compound, symmetry, method, remark, electron effective mass m* [m₀]
Ti2SiGeO8, I-4m2, GGA-PBEsol, -, 3.79
S4 Se1 Sn4 Sr1, #44, r²SCAN, -, 0.17
Ca2 Cd1 Se4 Te2 Zn3, #1, MS-B86bl, -, 0.17
Se3 Sn2 Te1 Zn2, #5, vdW-DF, doubtful: it relaxed to a cell whose proportions differ from the given one's by over 8%, 0.31